Calculated properties

HSE06 on r2SCAN geometries gives an O atom (bonded to 2 In, 1 Ga and 1 Zn; 2.93 Å from the defect) at an O vacancy holding one H (charge -1; as H on metal; the missing O was bonded to 2 In and 1 Ga; nearest metals Ga at 1.7 Å, In at 1.8 Å, In at 2.2 Å, Ga at 3.3 Å and Zn at 3.5 Å) in a-InGaZnO<sub>4</sub> cooled at a rate of 3 × 10¹² K/s (remark: such values missed their lab check; a learned potential made the glass; it may ionize in a larger cell; metals trap two of the electrons, and in HSE06 such forms are almost never as stable as charge +1) a quadrupole coupling C_Q of ¹⁷O of -2.60 MHz.